Calculated properties

According to PBE0-D3(BJ)/SMD//B3LYP-D4 with no outer waters and a literature proton hydration energy, the reaction [TeO2(OH)]⁻(aq) ⇌ [TeO3]²⁻(aq) + H⁺(aq) (remark: the same calculation in ωB97M-V/SMD missed its lab check; the method's mean absolute error on like measurements is 4.1 log units) has an acid dissociation exponent at 25 °C of 19.5. At the ωB97X-D3(BJ) level, gaseous CoCp(CO)(thf)⁺ (doublet, cation of: carbonyl(cyclopentadienyl)(tetrahydrofuran)cobalt) shows a ZPE of 5.833 eV. According to rev-vdW-DF2//r²SCAN+rVV10, the etch step (*Ge)(*GeF)GeF2 + Cl(g) → (*Ge)GeClF2 + *GeF• (Cl• breaking the Ge-Ge chain bond; once the site has reacted with 1 F2) on Ge(110) whose top-layer Ge atoms each carry one F (A = 1.36 nm² per surface cell) (remark: not checked against measurements; without the halogen atom's spin-orbit coupling) has a ΔE_rxn (separated reactants → product) of -1.94 eV. According to r²SCAN with a full core hole, an O atom (neighbours Ga at 1.82 Å (which has 4 O), Ga at 1.86 Å (5 O), Ga at 2.10 Å (5 O); 2.21 Å from the defect) at an O vacancy (charge +2; the missing O was bonded to 3 Ga; nearest metals Ga at 2.0 Å, Ga at 2.0 Å, Ga at 2.3 Å, Ga at 2.8 Å and Ga at 3.0 Å) in amorphous oxide of In and Ga in the atomic ratio 1:5 (remark: such values missed their lab check; a learned potential made the glass) has an O K-edge XANES onset shift (same atom, with defect minus without) of -0.80 eV and an E_centroid(with defect) − E_centroid(without defect) for the same atom's O K-edge absorption of -0.58 eV. According to PBE0-D3(BJ)//ωB97X-D3(BJ), the gas-phase ligand exchange SiH2I2 + BBr3 → SiHBrI2 + BHBr2 (remark: not checked against measurements) has a ΔH of reaction at 298 K of -21.0 kJ mol⁻¹. According to r²SCAN+rVV10, one N atom on a suspended h-BN monolayer with a B-centred tetravacancy (the B and its three nearest neighbours removed) (at the transition state for permeation) (remark: bonds of the sheet break open; changing places with one of the sheet's atoms may be far easier) has a guest–midplane distance of 0.00 angstrom, a Bader effective charge of N of -1.61 e, a N magnetic moment integrated in the PAW sphere of 0.65 μB, a minimum N(guest)–B(sheet) distance of 1.39 angstrom, a maximum atomic displacement in the sheet of 0.28 angstrom and a membrane deformation energy of 1.09 eV. At the r²SCAN+rVV10//rev-vdW-DF2 level, H2O adsorbed on Ru(0001) precovered with 2,3-dimethylbutadiene at 1.3 molecules per nm² (1.59 nm² cell, dmbd: 2,3-dimethylbutadiene) (remark: the same calculation in rev-vdW-DF2 missed its lab check on clean surfaces) shows an adsorbate binding energy (negative = attractive) of -0.70 eV. According to PW6B95-D3(BJ)//ωB97X-D3(BJ), the gas-phase ZrF4 + TiCl4 ligand-exchange product complex before dissociation into ZrClF3 and TiCl3F (calculated as a singlet) (remark: not checked against measurements) has a ΔH_298 with respect to the isolated reactants of -50.9 kJ mol⁻¹. According to r²SCAN+rVV10, a bilayer of MoSiGeN4 (N-Ge-N-Mo-N-Si-N from the bottom) on MoSi2N4 in AbBcBbA BcCaCcB stacking (stacking listed bottom to top, anions in uppercase, layers strained to a common in-plane lattice constant) (remark: not checked against measurements) has a perpendicular distance between facing atomic planes of neighbouring layers of 2.905 angstrom, a Δφ (electrostatic potential in vacuum, above minus below) of 709.4 mV, an interlayer shear phonon frequency with the layers treated as rigid of 19.2 cm-1, an interlayer breathing mode frequency in the rigid-layer approximation of 33.1 cm-1 and a sheet density of electrons donated by the lower layer to the upper layer of -2.46 ×10¹² cm⁻². According to r2SCAN, the 12 O atoms (those within 4 Å of the defect) at an O vacancy (charge 0; the missing O was bonded to 1 Ga and 3 Zn; nearest metals Zn at 1.4 Å, Zn at 1.8 Å, Zn at 2.1 Å, Ga at 2.2 Å and Ga at 3.5 Å) in amorphous Ga-Zn oxide (Ga:Zn = 1:1) (remark: not checked against measurements; a learned potential made the glass) has an initial-state contribution to the mean oxygen 1s binding-energy shift from the same atoms in the absence of the defect of 0.12 eV. According to r²SCAN+rVV10//rev-vdW-DF2, Al(CH3CH(CH2)CH3)3 adsorbed on Al/Cu-terminated η2-CuAl(001) (axes b < c < a) (remark: the same calculation in rev-vdW-DF2 missed its lab check; a pose with a barely broken bond is lower; some starts fell apart, so it may be short-lived) has an adsorbate binding energy (negative = attractive) of -1.70 eV and a formation energy relative to Al(s), CH4(g) and H2(g) of 7.07 eV. At the r²SCAN+rVV10 level, a free-standing (111) film of 8 cation layers cut from non-polar orthorhombic (Pbcn) Hf0.5Zr0.5O2 (indexed on a 4.9 × 5.7 × 5.2 Å cell, Hf and Zr in alternate planes, bare) (remark: not checked against measurements; it may have no barrier to the lower form; only metastable) shows a distance between cation planes 7 and 8, counting from the side with the higher vacuum potential of 3.031 angstrom. According to rev-vdW-DF2, an ordered monolayer of the phosphonic acid C12H24F3O3P (R-PO(OH)2 → RPO3H* + ½ H2, R = 12,12,12-trifluorododecyl) on bare Ir(111) surface (4.49 × 10¹⁴ molecules/cm², 2 per cell) (remark: this kind of calculation missed its lab check; such tilts were far too large) has a mean θ_tilt (tail axis to surface normal) of 36.5 deg. According to PBEsol on HSE06 geometries, gallium-site strontium in GaN (charge 0, spin 1/2, about Cs symmetry, nucleus: Ga with 4 N at 1.93 to 1.95 Å, 4.61 Å from the atom with the most spin, mean of 2 alike) (remark: rough, as it's sensitive to the k-mesh; the isotropic part lacks core polarization) has an isotropic hyperfine parameter a(⁶⁹Ga) of -6.29 MHz and a dipolar hyperfine coupling T(⁶⁹Ga) (A∥ = A_iso + 2T) of 3.29 MHz. At the HSE06 ΔSCF on r²SCAN+rVV10 geometries level, a surface O atom (bonded to 3 Zr, and to Si of the adsorbate; 0.8 Å below the adsorbate-free surface's top heavy atom) beside intact adsorbed Si(nPr)(OMe)3 on hydroxylated monoclinic ZrO2(-111), with 4.5 bridging OH per nm² (coverage 0.75 per nm²) (remark: its lab check passed, but had no case like this; a bond of the surface opens) shows an O 1s binding energy (referenced to the vacuum level of the adsorbate-free surface, calibrated to one measured line) of 535.63 eV and a binding energy offset of the oxygen 1s photoemission peak from the substrate's own peak of 1.00 eV. At the RPBE level, a single Pd adatom on θ-TaN(0001), with a full layer of NH in the places of the next N (remark: the same calculation in r2SCAN+rVV10 missed its lab check on metal adatoms; an idealized termination) shows an atomic adsorption energy with respect to the isolated atom (negative means binding) of -0.343 eV. At the rev-vdW-DF2//r²SCAN+rVV10 level, the ligand transfer F* + SiCl3(CH3) → Cl* + SiFCl2(CH3), which hands Cl to a top Si atom (originally bonded to 3 O and 1 F) on amorphous SiO2 film surface carrying 4.1 fluorine atoms per nm² (A = 1.45 nm² per surface cell) (remark: not checked against measurements; one patch of a glass that a learned potential made; the surface is metastable, as it has a lower form) shows an adsorption energy before reaction (negative if bound) of -0.42 eV, an overall reaction energy, separated reactants to separated products of 0.06 eV, a reaction energy to the adsorbed products, referenced to the separated reactants, excluding desorption of 0.01 eV and an E_des of the gaseous product of 0.05 eV. At the PBEsol on HSE06 geometries level, interstitial H (charge +1; 1.9 Å into the amorphous HfO2 from the interface; nearest its centre are H at 0.0 Å, O at 1.0 Å and O at 1.9 Å) in a stack of bilayer of a-HfO2 on top of a-Al2O3 (remark: atoms' shifts narrowly missed their lab check; one small model of the interface; includes a wider rearrangement of the stack) shows a defect-induced O 1s BE shift in the initial-state approximation (one atom, 1.0 Å from the defect center) of 0.79 eV, a defect-induced O 1s BE shift in the initial-state approximation (one atom, 1.9 Å from the defect center) of 0.33 eV, a defect-induced O 1s BE shift in the initial-state approximation (one atom, 2.5 Å from the defect center) of -0.25 eV, a defect-induced Hf 4f BE shift without final-state effects (one atom 2.7 Å from the defect center, lower signed value of the 2 site types there) of 0.17 eV, a defect-induced initial-state Hf 4f binding-energy shift for one atom 2.7 Å from the defect center (higher-valued of 2 site types at that distance) of 0.48 eV and a defect-induced O 1s BE shift without final-state effects (one atom 2.8 Å from the defect center, lower signed value of the 2 site types there) of -0.27 eV. At the PBEsol on rescaled r²SCAN geometries level, a free-standing 0.8 nm thick (10-10) film of Pt2Al3 in P-3m1 (7 atomic layers, both faces Al-terminated) (remark: not checked against measurements) shows an energy ΔE above the bulk crystal at T = 0 K with Al metal as the reservoir for atoms in excess of stoichiometry of 0.353 eV/atom and an excess energy normalised by nominal surface area (T = 0 K, extra atoms referred to aluminum metal) of 1.43 J/m2. According to r2SCAN, lanthanum-site chromium in hexagonal La2O3 in No. 164 (charge +3, atom: O with 1 Cr at 1.65 Å and 3 La at 2.76 to 3.23 Å, 1.6 Å from the defect) has an O Bader charge q (ground state) of -0.94 e and an O Bader charge variation ΔQ with respect to the perfect lattice of 0.42 e. At the HSE06 level, a regular Si-Si bond with added N near the interface of SiO2 on Si0.75Ge0.25(001) strained to Si (z = 1.6 Å into Si0.75Ge0.25, with z = 0 at interface 1) (remark: one site in one model; shallow levels aren't counted; the defect moves or rebonds away from this site; its rebonding leaves an atom further out short of a bond) shows a preferred charge state in the p-type limit (Fermi level at the Si0.75Ge0.25 VBM) of 1 e and a thermodynamically stable charge state at EF = E_CBM in Si0.75Ge0.25 of -1 e. According to r²SCAN ΔSCF on HSE06 geometries, a Hf atom (bonded to 6 O at 2.06 to 2.30 Å; 2.1 Å from the defect's centre; 4.0 Å into the orthorhombic Hf0.5Zr0.5O2 from the interface) at an O vacancy (charge -2; 4.5 Å into the orthorhombic Hf0.5Zr0.5O2 from the interface) in a stack of o-Hf0.5Zr0.5O2(100) on a-SiO2 (remark: atoms' shifts narrowly missed their lab check; one small model of the interface; the alloy is an ordered stand-in; the frozen core made Hf's shifts 21% too large in test molecules) has a ΔBE Hf 4f vs. the mean reference line in pristine orthorhombic Hf0.5Zr0.5O2 of -1.09 eV. At the r²SCAN on HSE06 geometries level, gallium-site rhenium in InGaZnO4 in No. 10 (Ga and Zn ordered in rows, charge +1, spin 3/2, about C1 symmetry, nucleus: O with 1 Re at 1.93 Å and 2 Zn at 1.98 to 2.07 Å, 1.93 Å from the atom with the most spin) (remark: in a test radical the isotropic part was over 25% off the all-electron value) shows a ¹⁷O Fermi contact term of -15.0 MHz and a ¹⁷O dipolar hyperfine coupling T (A∥ = a_iso + 2T) of 4.99 MHz. At the HSE06 level, O-vacancy defect near the interface between Al2SiO5 and GaN(0001) (3.7 Å on the Al2SiO5 side of interface 2 (N-face GaN(000-1)/a-Al2SiO5), 1 Al + 1 Si coordinated site) (remark: one site in one model) shows a net spin polarization N↑ − N↓ in charge state 0 of 0.00 μB and a shortest Si–Al separation across the vacancy, charge state 0 of 3.20 angstrom.